Crystal  Symmetry  Functional  Remark  Energy of mixing from Cs4H3Br and K4H3Br in the Pmmm structure [meV/atom]
Cs3KH3Br  Pmmm  PET-MAD-S 1.6 (machine-learned potential)  doubtful: the cell and its end members may not have kept one structure  23.49